Simulation summary

C₄H₆Se₂ (Fdd2, #43) / TM / average electron effective mass: 1.09 m_e
C₃Br₃N₃ (C2/c, #15) / r2SCAN+D3(BJ) (remark: doubtful) / average electron effective mass: 1.76 m_e
Li₂CsCl₃ (P4̄m2, #115), lattice fixed to that of CsLi₂Br₃ / DFT-PBEsol / average electron effective mass: 0.44 m_e
C₁₂H₁₂Cl₄N₂Ni (P1̄, #2) / rev-vdW-DF2 / average electron effective mass: 1.04 m_e
Hg₃PbS₄ (P4̄3m, #215) / TASK / average electron effective mass: 0.44 m_e
ordered AlSb₀.₅As₀.₅ (R3̄m, #166) / DFT-r2SCAN (remark: doubtful: the gap is so narrow that the bands may be inverted) / average electron effective mass: 0.20 m_e
SnIn₄Se₄ (Pa3̄, #205) / DFT-r2SCAN / average electron effective mass: 0.13 m_e
BaAl2TiO6 (R-3) / HLE16 (remark: doubtful) / average electron effective mass: 3.21 m_e
VNa₂AgSe₄ (I4̄2m, #121), lattice fixed to that of KNa₂VSe₄ / DFT (LDA) / average electron effective mass: 0.42 m_e
C₃H₅N₉ (P1̄, #2), +2% (001) biaxial strain / rVV10 / average electron effective mass: 2.43 m_e
ordered Cd₀.₂₅Hg₀.₂₅Zn₀.₅Te (Pm, #6) / DFT-HSE06 / average electron effective mass: 0.09 m_e
In₂LiS₃I (Cm, #8) / DFT-HSE06 / average electron effective mass: 0.29 m_e